Simulation summary

amorphous SiO2 with 4.1 OH/nm², reaction [C7H17NO2Si]H* + Hf(NMe2)4 → [C7H17NO2Si]Hf(NMe2)3* + HNMe2 (Hf(NMe2)4 = tetrakis(dimethylamido)hafnium) at a full inhibitor layer of (3-aminopropyl)triethoxysilane (bound by APTES + H* → SiC7H18NO2* + C2H6O; 1.4 per nm²), less one molecule per cell,, 1.45 nm² cell | rev-vdW-DF2//r²SCAN+rVV10 (remark: not checked against measurements; one patch of a glass that a learned potential made; the slab has a lower form) | transition-state energy (relative to the separated reactants) -0.11 eV
h-boron nitride in P6_3/mmc, hexagonal, H-H pair (H_{i}–H_{i}), at the measured lattice, charge +1, spin 1/2, about Cs symmetry, nucleus: B with 3 N at 1.43 to 1.46 Å, 2.95 Å from the atom with the most spin, mean of 2 alike | DD-PBE0 on HSE06 geometries (remark: this charge is never the stable one) | isotropic ¹¹B hyperfine coupling a -4.18 MHz | axial ¹¹B hyperfine coupling b (A∥ = a + 2b) -0.90 MHz | quadrupole coupling eQVzz/h of ¹¹B 3.71 MHz | net spin on the atom (in its Voronoi cell) 0.009 electrons